{"formula": "the aqueous conversion of [Cu(C6H6NO6)(H2O)]²⁻ (roughly tetrahedral, singlet, ligand bound by 1 amine N and 2 carboxyl O) to [Cu(C6H6NO6)]²⁻ (tetrahedral, singlet, ligand bound by 1 amine N and 3 carboxyl O)", "case": "balanced by liquid water; ligand, in any protonation state: nitrilotriacetate", "xc": "PBE0-D3(BJ)/SMD//B3LYP-D4 with no outer waters", "remark": "not checked against measurements", "standard Gibbs energy change at 25 °C [kJ/mol]": 2.1}
{"formula": "the aqueous conversion of [Ca(SO4)(H2O)5] (distorted pentagonal bipyramidal, singlet, ligand bound by 2 sulfuryl O) to [Ca(SO4)(H2O)6] (capped trigonal prismatic, singlet, ligand bound by 1 sulfuryl O)", "case": "balanced by liquid water; ligand, in any protonation state: sulfate", "xc": "LC-ωPBE-D3(BJ)/SMD//B3LYP-D4 with no outer waters", "remark": "not checked against measurements", "standard Gibbs energy change at 25 °C [kJ/mol]": 10.5}